When gahnite (zinc aluminate) is calculated with r²SCAN, the mean phonon frequency ⟨ω⟩ for Zn atoms is 206 cm-1, the mean phonon frequency ⟨ω⟩ for Al atoms is 432 cm-1 and the mean phonon frequency ⟨ω⟩ for O atoms is 525 cm-1.
When perovskite rubidium manganese trifluoride is calculated with r2SCAN+U, the mean phonon frequency ⟨ω⟩ for Rb atoms is 87 cm-1, the mean phonon frequency ⟨ω⟩ for Mn atoms is 210 cm-1 and the mean phonon frequency ⟨ω⟩ for F atoms is 229 cm-1.
When orthorhombic Zn₄MnSe₄S (space group #44) is calculated with r²SCAN, the mean phonon frequency ⟨ω⟩ for Zn atoms is 146 cm-1, the mean phonon frequency ⟨ω⟩ for Mn atoms is 164 cm-1, the mean phonon frequency ⟨ω⟩ for Se atoms is 159 cm-1 and the mean phonon frequency ⟨ω⟩ for S atoms is 254 cm-1.
We ran r²SCAN on monoclinic GeSi₂O₆ (space group #15) and found that its mean phonon frequency ⟨ω⟩ for Ge atoms is 303 cm-1, its mean phonon frequency ⟨ω⟩ for Si atoms is 604 cm-1 and its mean phonon frequency ⟨ω⟩ for O atoms is 528 cm-1.
We ran r2SCAN+U on normal spinel manganese gallium oxide and found that its mean phonon frequency ⟨ω⟩ for Mn atoms is 214 cm-1, its mean phonon frequency ⟨ω⟩ for Ga atoms is 234 cm-1 and its mean phonon frequency ⟨ω⟩ for O atoms is 463 cm-1.
When monoclinic Ca₅MnP₄ (space group #8) is calculated with r²SCAN, the mean phonon frequency ⟨ω⟩ for Ca atoms is 173 cm-1, the mean phonon frequency ⟨ω⟩ for Mn atoms is 161 cm-1 and the mean phonon frequency ⟨ω⟩ for P atoms is 220 cm-1.
When MgMnIn4S8 (space group R3m) is calculated with r²SCAN, the mean vibrational frequency is 197 cm-1, the Debye temperature from the mean phonon frequency is 378 K, the largest phonon band gap is 8 cm-1, the zero-point energy is 36.7 meV atom⁻¹ and the constant-volume specific heat capacity at 298 K is 0.402 J/(g K).
When Ba3SeF3 (space group R-3) is calculated with r2SCAN+rVV10, the mean phonon frequency ⟨ω⟩ for Ba atoms is 93 cm-1, the mean phonon frequency ⟨ω⟩ for Se atoms is 118 cm-1 and the mean phonon frequency ⟨ω⟩ for F atoms is 193 cm-1.
When orthorhombic BaAg₂TiS₄ (space group #23) is calculated with r²SCAN, the mean phonon frequency ⟨ω⟩ for Ag atoms is 71 cm-1, the mean phonon frequency ⟨ω⟩ for Ba atoms is 75 cm-1, the mean phonon frequency ⟨ω⟩ for Ti atoms is 267 cm-1 and the mean phonon frequency ⟨ω⟩ for S atoms is 219 cm-1.
We ran r²SCAN on AuAsO4 (space group C2/c) and found that its mean phonon frequency ⟨ω⟩ for Au atoms is 152 cm-1, its mean phonon frequency ⟨ω⟩ for As atoms is 321 cm-1 and its mean phonon frequency ⟨ω⟩ for O atoms is 484 cm-1.
When tetragonal MgInAlTe₄ (space group #82) is calculated with r2SCAN+rVV10, the mean phonon frequency ⟨ω⟩ for Mg atoms is 223 cm-1, the mean phonon frequency ⟨ω⟩ for In atoms is 116 cm-1, the mean phonon frequency ⟨ω⟩ for Al atoms is 281 cm-1 and the mean phonon frequency ⟨ω⟩ for Te atoms is 99 cm-1.
When La(CN2)Br (space group P21/m) is calculated with r²SCAN, the mean phonon frequency ⟨ω⟩ for La atoms is 115 cm-1, the mean phonon frequency ⟨ω⟩ for C atoms is 856 cm-1, the mean phonon frequency ⟨ω⟩ for N atoms is 562 cm-1 and the mean phonon frequency ⟨ω⟩ for Br atoms is 117 cm-1.
We ran r²SCAN on Gd2W4O15 (space group P21/c) and found that its mean phonon frequency ⟨ω⟩ for Gd atoms is 135 cm-1, its mean phonon frequency ⟨ω⟩ for W atoms is 201 cm-1 and its mean phonon frequency ⟨ω⟩ for O atoms is 453 cm-1.
When hexagonal InAl₃Te₄ (space group #186) is calculated with r2SCAN+rVV10, the mean phonon frequency ⟨ω⟩ for In atoms is 116 cm-1, the mean phonon frequency ⟨ω⟩ for Al atoms is 266 cm-1 and the mean phonon frequency ⟨ω⟩ for Te atoms is 100 cm-1.
We ran r2SCAN+rVV10 on orthorhombic BaYAgTe₂S (space group #63) and found that its mean phonon frequency ⟨ω⟩ for Ag atoms is 85 cm-1, its mean phonon frequency ⟨ω⟩ for Ba atoms is 82 cm-1, its mean phonon frequency ⟨ω⟩ for Y atoms is 125 cm-1, its mean phonon frequency ⟨ω⟩ for Te atoms is 102 cm-1 and its mean phonon frequency ⟨ω⟩ for S atoms is 209 cm-1.
When zinc-blende beryllium polonide is calculated with r²SCAN, the mean phonon frequency ⟨ω⟩ for Be atoms is 409 cm-1 and the mean phonon frequency ⟨ω⟩ for Po atoms is 85 cm-1.
We ran r²SCAN on orthorhombic ScUS₃ (space group #63) and found that its mean vibrational frequency is 202 cm-1, its Debye temperature from the mean phonon frequency is 387 K, its largest phonon band gap is 16 cm-1, its zero-point energy is 37.5 meV atom⁻¹ and its constant-volume specific heat capacity at 298 K is 0.301 J/(g K).
We ran r2SCAN+U on triclinic BaSn₂VF₈ (space group #2) and found that its mean phonon frequency ⟨ω⟩ for Ba atoms is 91 cm-1, its mean phonon frequency ⟨ω⟩ for Sn atoms is 128 cm-1, its mean phonon frequency ⟨ω⟩ for V atoms is 247 cm-1 and its mean phonon frequency ⟨ω⟩ for F atoms is 248 cm-1.
We ran r²SCAN on Sr2Mn2O4Se (space group Pnma) and found that its mean phonon frequency ⟨ω⟩ for Sr atoms is 131 cm-1, its mean phonon frequency ⟨ω⟩ for Mn atoms is 266 cm-1, its mean phonon frequency ⟨ω⟩ for O atoms is 435 cm-1 and its mean phonon frequency ⟨ω⟩ for Se atoms is 108 cm-1.
We ran r2SCAN+rVV10 on monoclinic SiSeS (space group #14) and found that its mean phonon frequency ⟨ω⟩ for Si atoms is 381 cm-1, its mean phonon frequency ⟨ω⟩ for Se atoms is 147 cm-1 and its mean phonon frequency ⟨ω⟩ for S atoms is 259 cm-1.
When K2PrBr5 (space group Pnma) is calculated with r2SCAN+rVV10, the mean phonon frequency ⟨ω⟩ for K atoms is 105 cm-1, the mean phonon frequency ⟨ω⟩ for Pr atoms is 112 cm-1 and the mean phonon frequency ⟨ω⟩ for Br atoms is 96 cm-1.
When monoclinic Mo(PO₄)F (space group #12) is calculated with r2SCAN+U, the mean phonon frequency ⟨ω⟩ for Mo atoms is 254 cm-1, the mean phonon frequency ⟨ω⟩ for P atoms is 645 cm-1, the mean phonon frequency ⟨ω⟩ for O atoms is 510 cm-1 and the mean phonon frequency ⟨ω⟩ for F atoms is 329 cm-1.
We ran r²SCAN on 2H-aluminium phosphide and found that its mean phonon frequency ⟨ω⟩ for Al atoms is 310 cm-1 and its mean phonon frequency ⟨ω⟩ for P atoms is 305 cm-1.
We ran r2SCAN+rVV10 on monoclinic Cu₂HgSnTe₃Se (space group #8) and found that its mean phonon frequency ⟨ω⟩ for Cu atoms is 122 cm-1, its mean phonon frequency ⟨ω⟩ for Hg atoms is 60 cm-1, its mean phonon frequency ⟨ω⟩ for Sn atoms is 129 cm-1, its mean phonon frequency ⟨ω⟩ for Te atoms is 114 cm-1 and its mean phonon frequency ⟨ω⟩ for Se atoms is 147 cm-1.